Computed values

Ca2ScPd3, (101) surface slab, thickness: approx. 10 Å, indexing: ordered cell, substitution: La for outermost Ca by DFT-LDA -> theoretical E_g 0.00 eV
Sr4NbSb3O14 in Cm by DFT (PBEsol) (remark: doubtful: the cell and its end members may not have kept one structure) -> mixing energy relative to Sr2Nb2O7 and Sr2Sb2O7 in the Cmc21 structure -6.744 meV/atom
La4HF3Cl8 in No. 44 by r²SCAN+D3(BJ) -> mixing energy relative to LaHCl2 and LaFCl2 in the P63/mmc structure 2.318 meV/atom
HfSn3SSe7 in P3m1, Te substituting for Se (site 4 of 7), 1 in 21 by ωB97X -> theoretical widest band gap in the vicinity of the Fermi level 5.535 eV, theoretical HOMO-LUMO gap 5.535 eV
BaNaSeF in P4/nmm by HSE06+BSE -> n at 589 nm including e–h interaction 2.235
Rb8Na4BiAs3 in No. 44 by DFT (PBEsol) -> formation energy -0.34 eV per atom
In3GaAsSb3 in R3m, (11-20) surface, 11.2 Å film by r2SCAN meta-GGA -> surface energy per unit area 0.46 J/m^2
Hf2PdCu in No. 123, Zr on the Hf site, 1 of 16 replaced by r2SCAN meta-GGA -> electronic density of states near the Fermi level (within about 0.4 eV) 0.866 states/eV per atom
ScPd2In7 in No. 139, neutral C interstitial, 30-atom host supercell by SOGGA -> electronic density of states near the Fermi level (within about 0.4 eV) 0.362 states/eV per atom
Ru2Ir2CuAl3(11-20) in No. 166, 10.5 Å thin film by r2SCAN meta-GGA -> workfunction 4.89 eV
BiInTe3 in No. 11, freestanding sheet, 2-layer by r2SCAN meta-GGA -> EA 4.61 eV
CaPd2Sn(10-10) in No. 194, 3.9 Å thin film by HSE12 (remark: doubtful: it includes the strain energy of another functional's geometry) -> surface energy per unit area 1.20 J/m^2
perovskite YGaO3 in Pnma, (001) surface, 10.5 Å film by HSE06 hybrid DFT -> theoretical E_g 4.37 eV
RuCo4Al5(101) in No. 123, 11.2 Å thin film by r2SCAN meta-GGA (remark: doubtful) -> average nearest-neighbor distance 2.438 angstrom, height difference between the highest and lowest nuclei in the film 10.58 angstrom, shortest interatomic distance d_min 2.366 angstrom
LuNiAl2(001) in No. 63, 10.2 Å thin film by r2SCAN meta-GGA -> workfunction 4.07 eV
TaNiSi(10-11) in No. 166, 6.6 Å thin film by r2SCAN meta-GGA -> workfunction 4.76 eV